DFT results

1. bare InP(110), reaction InCl(g) → InCl* (adsorption of a growth species), cell area 1.47 nm²: RPBE//r²SCAN+rVV10 (remark: not checked against measurements) E_ads (negative = bound) -0.62 eV
2. tetragonal rutile tin dioxide, cobalt substitutional on tin, charge q = 0, spin moment 1 μ_B, n_def = 1×10²⁰ cm⁻³, orientationally averaged: r²SCAN + T-matrix and Boltzmann transport (remark: this method missed its lab check; leaves out scattering by the defect's spin or reorientation) 200 K lattice thermal conductivity 61.2 W/(m·K), 400 K lattice thermal conductivity 29.0 W/(m·K), 600 K lattice thermal conductivity 19.0 W/(m·K)
3. splitting of adsorbed CH3CH2CH2CH into adsorbed CH3CH2CH2C and one hydrogen adatom on the silicon-terminated (10-11) plane of hexagonal MoSi2: harmonic transition-state theory on rev-vdW-DF2 (remark: this method missed its lab check on barriers) log10 of the rate constant of the forward reaction in s⁻¹ at 200 °C 5.9, log10 of the rate constant of the forward reaction in s⁻¹ at 300 °C 7.2, log10 of the rate constant of the forward reaction in s⁻¹ at 400 °C 8.0, log10 of the backward rate constant in site⁻¹ s⁻¹ at 300 °C and unit coverages 8.0
4. h-BN-like Zn0.67Mg0.33O with 4.17% Si and 4.17% compensating vacancies on the cation sublattice, constrained to be planar, fully relaxed Zn28Mg16Si2O48 supercell, one special quasi-random structure: DFT (LDA) (remark: not checked against measurements) relative energy with respect to the wurtzite phase 26.8 meV per formula unit
5. the reaction Mo(C6H6)(CO)3* → Mo(CO)3* + C6H6* on Mo(110) precovered with 11.4 H per nm², 1.75 nm² cell: harmonic transition-state theory on RPBE//rev-vdW-DF2 (remark: the surface itself rearranges; only an estimate, as no saddle converged; may be too fast, as any rise to the separated fragments isn't counted) log10 of the rate constant of the forward reaction in s⁻¹ at 200 °C -30.5, log10 of the rate constant of the forward reaction in s⁻¹ at 300 °C -22.7, log10 of the rate constant of the forward reaction in s⁻¹ at 400 °C -17.3, base-10 logarithm of the reaction probability per incident gas molecule at 300 °C, if not blocked by the layer -28.0
6. Sc(Me-amd)3 adsorbed on Al/Sc-terminated Al3Sc(111) precovered with 6.9 CH3 per nm², 2.03 nm² cell, Me-amd: N,N'-dimethylacetamidinate: optB88-vdW//rev-vdW-DF2 (remark: the same calculation in rev-vdW-DF2 missed its lab check on clean surfaces) surface binding energy of the adsorbate, E_b (negative if bound) -1.23 eV
7. amorphous In-Ga mixed oxide with a molar In-to-Ga ratio of 1:2, O atom (bonded to 1 In and 2 Ga; 2.57 Å from the defect) at an O vacancy holding one H (charge -1; as H on metal; the missing O was bonded to 3 Ga; nearest metals Ga at 2.0 Å, Ga at 2.0 Å, Ga at 2.6 Å, In at 3.2 Å and Ga at 3.3 Å): DFT-r2SCAN (remark: not checked against measurements; a learned potential made the glass; metals trap two of the electrons, and in HSE06 such forms are almost never as stable as charge +1; without the cell's charged background, about 0.2 eV higher per unit of positive charge; with the core hole its sign may differ) initial-state O 1s core-level binding energy shift relative to the O average in the defect-free film -0.17 eV, initial-state chemical shift of the O 1s XPS binding energy from the same atom's defect-free value -0.37 eV
8. C-doped AlSb (F-43m, 2.7×10²⁰ cm⁻³, 1.56% of Al sites substituted), ordered neutral dopants, lattice constants fixed at pristine r2SCAN+rVV10 values: DFT-r2SCAN (remark: not checked against measurements) direction-averaged linear strain of the lattice at zero stress -0.230 %, fractional lattice constant change divided by dopant number density -8.59 Å³, calculated strain-only band gap change ΔE_g on doping -0.009 eV
9. alpha-aluminum oxide, zinc substitutional on aluminum, total spin moment of 1 μB in the 0 charge state and 0 μB in the -1 charge state: DD-r²SCAN ε(0/1-) − E_v 1.99 eV, E_c − ε(0/1-) 8.16 eV
10. amorphous Ga-Zn mixed oxide with a molar Ga-to-Zn ratio of 1:5, Zn atom (bonded to 5 O; 3.72 Å from the defect) at an O vacancy (charge 0; the missing O was bonded to 1 Ga and 3 Zn; nearest metals Zn at 1.5 Å, Zn at 1.6 Å, Zn at 1.6 Å, Ga at 2.6 Å and Zn at 3.2 Å): DFT-r2SCAN (remark: such values missed their lab check; a learned potential made the glass) nuclear quadrupole coupling constant C_Q of ⁶⁷Zn -9.0 MHz, quadrupole asymmetry parameter η 0.83
11. hexagonal boron nitride, carbon substitutional on nitrogen next to a carbon substitutional on boron, at the measured lattice, charge +1, spin 1/2, about C2v symmetry, nucleus: B with 3 N at 1.43 to 1.51 Å, 2.85 Å from the atom with the most spin, mean of 2 alike: DD-PBE0 on HSE06 geometries a_iso(¹¹B) -3.01 MHz, dipolar hyperfine coupling T of ¹¹B (A∥ = a_iso + 2T) -0.36 MHz, boron-11 quadrupole coupling constant (QCC) 3.61 MHz, Voronoi atomic spin population ρ 0.005 electrons
12. SiH2Cl2* → SiH2Cl* + Cl* on Ta-precovered, Si-terminated TaSi2(10-12) (17.7 Ta/nm²), supercell area of 1.53 nm²: harmonic transition-state theory on r²SCAN+rVV10//rev-vdW-DF2 (remark: the same calculation in rev-vdW-DF2 missed its lab check on clean surfaces' barriers; the surface itself rearranges; an adsorbed state may be short-lived; it may split as it lands; the layer has a lower arrangement that the search missed; further bonds break past the saddle) log10 of the rate constant of the forward reaction in s⁻¹ at 200 °C 12.4, log10 of the rate constant of the forward reaction in s⁻¹ at 300 °C 12.5, log10 of the rate constant of the forward reaction in s⁻¹ at 400 °C 12.5
13. MgO [Fm-3m], Ti on Mg's site next to a vacancy of Mg, charge +1, spin 1/2, about Cs symmetry, nucleus: O with 6 Mg at 2.08 to 2.15 Å, 2.96 Å from the atom with the most spin: r²SCAN on HSE06 geometries (remark: HSE06, which gave the structure, may spread the hole too far) e²qQ/h for ¹⁷O -0.57 MHz, Voronoi atomic spin population ρ 0.024 electrons
14. beta-Ga2O3 [C2/m], Mo on Ga's site, on the Ga site with 6 O neighbours at a mean 2.00 Å, net spin 2 μB at charge +1 and 3 μB at charge 0: HISS (remark: such values missed their lab check) relaxation energy in charge state +1, from the equilibrium geometry of charge state 0 1.07 eV, dimensionless Huang–Rhys coupling constant S for the defect relaxing in charge state +1 from its charge 0 geometry 17, ħω_eff, charge state q = +1, along the +1/0 configuration coordinate 57 meV, relaxation energy in charge state 0, from the equilibrium geometry of charge state +1 1.09 eV, dimensionless Huang–Rhys coupling constant S for the defect relaxing in charge state 0 from its charge +1 geometry 18, ħω_eff, charge state q = 0, along the +1/0 configuration coordinate 54 meV
15. amorphous In-Zn mixed oxide with a molar In-to-Zn ratio of 5:1, Zn atom (bonded to 4 O; 3.38 Å from the defect) at interstitial H (charge -1; as H on metal; nearest metals In at 1.7 Å, In at 1.8 Å, In at 2.7 Å, Zn at 3.4 Å and Zn at 3.6 Å): DFT-r2SCAN (remark: such values missed their lab check; a learned potential made the glass; usually not the lowest form at this charge) nuclear quadrupole coupling constant C_Q of ⁶⁷Zn 17.8 MHz, quadrupole asymmetry parameter η 0.47
16. LiF (100) surface, reaction Li(CF3COO)* → Li vacancy + Li(CF3COO)(g) at a top Li atom (originally bonded to 5 F), 1.18 nm² supercell: ωB97M-V//r²SCAN+rVV10 (remark: not checked against measurements) energy change on desorption of the etch product 3.19 eV
17. amorphous Ga-Zn mixed oxide with a molar Ga-to-Zn ratio of 5:1, O atom (bonded to 3 Ga at 1.79 to 1.93 Å), quenched, defect-free, sample ID 6: LAK on r²SCAN geometries (remark: such values missed their lab check; a learned potential made the glass) ¹⁷O quadrupolar coupling constant C_Q 4.30 MHz
18. a-InGaZnO4 terminated by OH at an areal density of 6.9 nm⁻², band of the Hf-Cl stretch of Cl bonded to Hf (the higher in wavenumber of 2 such; one mode per cell) at the reacting site before the step O-H* + O-HfCl3* → (O)2HfCl2* + HCl (earlier: HfCl4 binds at O-H and loses Cl as HCl), 1.2 nm² surface cell: r²SCAN+rVV10 (remark: not checked against measurements; one small patch, and a learned potential made the glass) infrared intensity I_⊥ (per cell, field perpendicular to the surface plane) 31 km/mol
19. beta-Si3N4 (10-10) (clean surface), C atom (bonded to 3 H, and to Si of the surface) of intact adsorbed GaMe3, areal coverage of 0.76 per square nanometer: HSE06 ΔSCF on r²SCAN+rVV10 geometries (remark: not checked against measurements; partly dissociated, with a bond stretched by over 18%; at best metastable, as a reacted form is lower; less sure, as electrons probably drifted into a level that the hole pulls down) C 1s binding energy shift with respect to C bound to 3 H and one Ga in gaseous trimethylgallium 2.11 eV
20. a-InGaZnO (In:Ga:Zn = 3:1:1), O atom (bonded to 1 In and 2 Ga; 3.18 Å from the defect) at an O vacancy holding one H (charge +1; as H on metal; the missing O was bonded to 1 In and 2 Ga; nearest metals Ga at 1.9 Å, Ga at 2.2 Å, In at 2.8 Å, In at 3.4 Å and In at 3.5 Å): DFT-r2SCAN (remark: such values missed their lab check; a learned potential made the glass) ¹⁷O quadrupolar coupling constant C_Q 5.65 MHz, quadrupole asymmetry parameter η 0.49
21. surface step Al(CH3)I* → AlI* + CH3* on Al-terminated ZrAl3(110) with the D0₂₃ structure: RPBE//rev-vdW-DF2 E_TS − E_IS, with the adsorbed reactant as initial state 0.39 eV
22. (101) surface of α-cristobalite SiO2 with 4.9 Q³ silanols per nm², reaction O-WF5* + tBuOH → O-WF4(OtBu)* + HF (co-reactant's ligand exchange; following O-H* + WF6 → O-WF5* + HF; the grafted W is bonded to one O of the surface), cell area 1.63 nm²: HSE06-D3(BJ)//r²SCAN+rVV10 with a ωB97M-V cluster correction (remark: not checked against measurements) energy change on reactant adsorption (adsorbed minus separated) -1.00 eV, overall reaction energy ΔE (isolated reactants → isolated products) -0.53 eV, energy of the adsorbed products relative to the separated reactants, prior to desorption -0.59 eV, desorption energy of the gas-phase product 0.06 eV
23. amorphous In-Zn mixed oxide with a molar In-to-Zn ratio of 2:1, O atom (bonded to 2 In and 2 Zn; to 3 In and 2 Zn without the defect; 3.63 Å from the defect) at an O vacancy holding one H (charge -1; as H on metal; the missing O was bonded to 3 In; nearest metals In at 1.8 Å, In at 2.1 Å, In at 2.7 Å, In at 3.5 Å and In at 3.6 Å): LAK on r²SCAN geometries (remark: such values missed their lab check; a learned potential made the glass; it may ionize in a larger cell; metals trap two of the electrons, and in HSE06 such forms are almost never as stable as charge +1; the sign means little, as η is near 1) ¹⁷O quadrupolar coupling constant C_Q -1.90 MHz
24. interstitial Au in amorphous W36Si14N50, relaxed from the largest voids, site-averaged: PBEsol on r²SCAN geometries (remark: the same calculation in r2SCAN missed its lab check; a learned potential made the glass; other atoms move most in some hops; the glass settled further at some sites; single hops understate the barrier to diffusion) minimum migration energy for one hop 1.20 eV, solution energy at the saddle point of the lowest-barrier hop, relative to bulk Au 2.31 eV